HfNbO3N (100) surface (space group #4) | G₀W₀@r²SCAN, with the vacuum from r²SCAN | ionisation energy by G0W0 7.94 eV | electron affinity by G0W0 4.22 eV